compound; space group; case; theory; remark; result
Hf(ads) on HfN(100), mixed Hf–N termination; -; cell cross-section 1.03 nm^2; optB88-vdW//rev-vdW-DF2; "not checked against measurements; lies above a mixture of thinner and denser layers in rev-vdW-DF2; the program warned about an electronic state"; "E_form per adsorbate (mean, 1.9 nm⁻², μ_Hf = bulk Hf) 1.40 eV; E_form per adsorbate (mean, 3.9 nm⁻², μ_Hf = bulk Hf) 0.86 eV; E_form per adsorbate (mean, 5.8 nm⁻², μ_Hf = bulk Hf) 0.59 eV; E_form per adsorbate (mean, 6.8 nm⁻², μ_Hf = bulk Hf) 0.51 eV; E_form per adsorbate (mean, 7.8 nm⁻², μ_Hf = bulk Hf) 0.33 eV; E_form per adsorbate (mean, 8.8 nm⁻², μ_Hf = bulk Hf) 0.20 eV"
clean W(110) vs. a-Si3N4 bearing 4.3 NH2/nm² and 4.3 NH/nm²; -; "initial uptake of bis(tert-butylimido)bis(dimethylamido)molybdenum after the inhibitor butanal (100 Pa; a full layer wherever it stays), p_precursor = 10 Pa"; transition-state theory on r2SCAN+rVV10 (no better than guessing on published processes); "this method missed its lab check on sticking probabilities; first steps on ideal surfaces, not a film's selectivity; one patch of a glass that a learned potential made; the slab has a lower form; this approach missed its lab check on selectivity; uptake on W(110) is rough"; "decadic logarithm of the uptake rate ratio r(W(110))/r(Si3N4) at 150 °C -39.3; decadic logarithm of the uptake rate ratio r(W(110))/r(Si3N4) at 250 °C -32.1; decadic logarithm of the uptake rate ratio r(W(110))/r(Si3N4) at 350 °C -28.1"
interstitial oxygen in amorphous indium gallium zinc oxide (In:Ga:Zn = 4:1:1); -; site that forms a peroxide in charge state 0, with O–In bond lengths of 2.15 and 2.37 Å for one O and 2.15, 2.28 and 2.38 Å for the other; HSE06 (relaxed in HSE06); "a learned potential made the glass; not checked against measurements, and a related check on crystals missed; the RPA puts such levels lower in energy; one site in one model"; (0/−2) transition level below the conduction band 0.46 eV
non-crystalline HfO2 with 6.7 surface OH groups per square nanometer; -; reaction O-H* + Ru(EtCp)(NC4H4) → O-Ru(NC4H4)* + EtCpH (Ru(EtCp)(NC4H4) = (ethylcyclopentadienyl)(pyrrolyl)ruthenium), simulation cell cross-section 1.19 nm²; rev-vdW-DF2//r2SCAN+rVV10; "not checked against measurements; one patch of a glass that a learned potential made"; "ΔE_rxn (separated reactants → adsorbed products) -0.22 eV; ΔE_rxn (separated reactants → separated products) 0.99 eV; E_des of the gaseous product 1.21 eV"
initially bare NiSi(010), in the setting Pnma, whose b is the shortest axis, after adsorbing 10.6 Cl per nm²; -; 1.13 nm² cell; r2SCAN+rVV10; "a rebuilt layer, which a real surface needn't reach; from a provisional projection; the starting surface has a lower form"; "mean Cl-Si ICOHP for added chlorine bonded to 1 Si -6.89 eV; mean Cl-Si bond order (ICOBI) for added Cl bonded to 1 Si 0.84"
amorphous InGaZnO_x (In/Ga/Zn molar ratio 10/1/1); -; O atom (neighbours Ga at 1.87 Å (which has 4 O), In at 2.11 Å (5 O), In at 2.22 Å (5 O)), quenched sample no. 1, free of defects; r2SCAN ΔSCF; "not checked against measurements; a learned potential made the glass"; O 1s BE shift vs. mean O BE of the defect-free film 0.56 eV
Pca2_1-phase Hf0.5Zr0.5O2(001) slab between two NbN(001) contacts held at the same potential; -; 8 cation planes thick, ordered alloy, rock-salt NbN strained to fit the film, abrupt single-domain model, polarization counted from cubic fluorite, planes counted from the interface that the polarization points away from; r2SCAN+rVV10; "not checked against measurements; the electrode is strained by up to 6.6%; the film became distorted at an interface"; "layer-projected DOS at the Fermi energy, cation layer 1 0.018 per eV per cation; layer-projected DOS at the Fermi energy, cation layer 2 0.00070 per eV per cation; layer-projected DOS at the Fermi energy, cation layer 3 5e-05 per eV per cation; layer-projected DOS at the Fermi energy, cation layer 4 8.2e-06 per eV per cation; layer-projected DOS at the Fermi energy, cation layer 5 4.2e-05 per eV per cation; layer-projected DOS at the Fermi energy, cation layer 6 0.00048 per eV per cation"
α-quartz O2Si; P3221; (O(i)–Sn(Si)) defect complex, charge +1, spin 1/2, about C1 symmetry, nucleus: Si with 4 O at 1.60 to 1.62 Å, 4.33 Å from the atom with the most spin; PBEsol on HSE06 geometries; -; Voronoi spin population of the atom 0.000 electrons
Si(100)-2×1:Cl, with a single Cl on every dimer atom; -; reaction Cl* + AsH3 → AsH2* + HCl, surface cell area 1.18 nm², p = 10 Pa; transition-state theory on rev-vdW-DF2//r2SCAN+rVV10; this method missed its lab check on sticking probabilities; "log10 of the site-normalised net rate (s⁻¹) at 150 °C, parallel reactions not considered -11.0; log10 of the site-normalised net rate (s⁻¹) at 250 °C, parallel reactions not considered -8.7; log10 of the site-normalised net rate (s⁻¹) at 350 °C, parallel reactions not considered -7.1; log10 of the site-normalised net rate (s⁻¹) at 450 °C, parallel reactions not considered -5.9"
TiS → Ti + S (gas phase); -; -; r2SCAN-D4//ωB97X-D3(BJ); "not checked against measurements; a ground state's spin is unsure"; bond dissociation energy at 0 K 5.54 eV
the reaction CHC* → CH* + C* on Ir(211); -; -; optB88-vdW//rev-vdW-DF2; not checked against measurements; reaction energy with each species adsorbed separately 0.19 eV
a-SiC:H (42 at.% H, Si40C44H60); -; one HCl molecule; PBE0-D3(BJ) on r2SCAN+rVV10 geometries; "not checked against measurements; the glass is a bond-switching model; for the intact gas, which may also react with the glass"; median over 5 cells of the minimum solution energy (relative to the free gas, negative if bound) -0.25 eV
reaction [In(C3H3O4)(H2O)5]²⁺ ⇌ [In(C3H2O4)(H2O)4]⁺ + H2O + H⁺ in aqueous solution; -; ligand, in any protonation state: malonate; ωB97M-V/SMD//B3LYP-D4 with 12 explicit outer waters plus a DLPNO-CCSD(T) correction found without them; "the same calculation in ωB97M-V/SMD missed its lab check; the method's mean absolute error on like measurements is 1.9 log units"; dissociation constant (pKa, 25 °C) -0.7
gas-phase ion-pair formation e⁻ + Ru(EtCp)Me(CO)2 → Ru(EtCp)Me(CO)⁻ + CO⁺ + e⁻; -; -; ωB97M-V//ωB97X-D3(BJ); not checked against measurements; thermochemical threshold at 0 K 14.87 eV
amorphous Si2N2O surface terminated with 1.7 NH2, 3.4 OH and 3.4 NH groups per nm²; -; reaction N-H* + SiMe3(NMe2) → N-SiMe3* + HNMe2 (SiMe3(NMe2) = (dimethylamino)trimethylsilane), simulation cell cross-section 1.18 nm²; r2SCAN+rVV10; "one patch of a glass that a learned potential made; the slab has a lower form"; "H–N separation at the saddle point for the bond that forms 1.02 Å; Si–N separation at the saddle point for the bond that forms 2.28 Å; dTS(N–H) of the bond cleaved in the reaction 2.09 Å; lower bound on the imaginary frequency of the transition state 64 1/cm"
HfZrO4; P21; Ce on Zr's site, an ordered alloy, with the pure elements as reservoirs; r2SCAN with HSE06 band edges; not checked against measurements; "defect formation energy with EF halfway between the VBM and CBM 0.72 eV; stable charge state q at midgap EF 0.00 e"
amorphous Al2O3 with 7.2 OH per nm²; -; "reaction O-H* + MoCl5 → O-MoCl4* + HCl at a full inhibitor layer of phenol (bound by phenol + OH* → C6H5O* + H2O; 3.6 per nm²), less one molecule per cell,, 1.11 nm² cell, gas at 10 Pa"; transition-state theory on optB88-vdW//r2SCAN+rVV10; "not checked against measurements; one patch of a glass that a learned potential made; the slab has a lower form; with estimated vibrations"; "log10 of the site-normalised net rate (s⁻¹) at 250 °C, parallel reactions not considered 3.6; log10 of the site-normalised net rate (s⁻¹) at 400 °C, parallel reactions not considered 3.1; log10 of the site-normalised net rate (s⁻¹) at 550 °C, parallel reactions not considered 2.5"
Heusler Cu2InLu; Fm-3m; at the r2SCAN equilibrium geometry; DFT-HSE06; -; ρ₀λ product (constant mean free path approximation) 15.3 ×10⁻¹⁶ Ω m²
gaseous (CF3)2C=CH2; -; name: hexafluoroisobutene; r2SCAN-D4//ωB97X-D3(BJ); -; ionization energy (adiabatic) 11.07 eV
amorphous InGaZnO4 of low density (4.75 g/cm³); -; "In atom (bonded to 4 O; to 5 O without the defect; 2.40 Å from the defect) at an O vacancy (charge +2; the missing O was bonded to 2 In and 1 Ga; nearest metals Ga at 2.0 Å, In at 2.4 Å, Zn at 2.8 Å, Ga at 2.8 Å and In at 2.8 Å)"; DFT-r2SCAN; "such values missed their lab check, which had only other elements; a learned potential made the glass; includes a lasting rearrangement of the glass"; "QCC C_Q for In-115 -260 MHz; EFG tensor asymmetry 0.77"
Pd3Si-terminated Fe2P-type Pd2Si(0001) / 7.4 Cl atoms per nm² / Pd3Si2-terminated Fe2P-type Pd2Si(0001) junction; -; written bottom/top, close-packed rows ∥, the two leads aligned with each other; DFT-r2SCAN; an idealized interface; "average Bader charge of Cl atoms in the interlayer -0.57 e; min. Cl-Si interatomic distance, d_min 2.11 Å; min. Cl-Pd interatomic distance, d_min 2.49 Å"
the reaction NH3* → NH2* + H* on Rh(111) precovered with 7.9 NH per nm²; -; 1.01 nm² cell; r2SCAN+rVV10//rev-vdW-DF2; "the same calculation in rev-vdW-DF2 missed its lab check on clean surfaces' barriers; the layer rearranges into a higher form than its reference, and a lower one may exist; the slab's lower magnetic state isn't used"; "barrier height from the adsorbed reactant to the transition state 1.15 eV; Ea,rev (from separately adsorbed products) 0.58 eV; Ea,app (from the gas-phase reactant) 0.78 eV"
clean Ru(0001); -; "reaction Ta(NMe2)5 → Ta(NMe2)4* + NMe2* (Ta(NMe2)5 = pentakis(dimethylamido)tantalum) at a full inhibitor layer of bis(dimethylamino)dimethylsilane (bound by SiMe2(NMe2)2 → SiC6H17N2* + ½ H2; 1.9 per nm²), less one molecule per cell,, simulation cell cross-section 1.57 nm²"; r2SCAN+rVV10; "not checked against measurements; the inhibitors move aside, over an unknown barrier"; ΔE_rxn (separated reactants → adsorbed products) -1.31 eV
an isolated pair of neutral He and Ir atoms; -; lowest electronic state found, classical scattering by the repulsive part of the potential, by centre-of-mass energy; scalar-relativistic ωB97M-V; not checked against measurements; "momentum transfer cross-section σmt at a collision energy of 100 eV 1.67 Å²; momentum transfer cross-section σmt at a collision energy of 300 eV 0.907 Å²; momentum transfer cross-section σmt at a collision energy of 1000 eV 0.398 Å²; momentum transfer cross-section σmt at a collision energy of 3000 eV 0.160 Å²"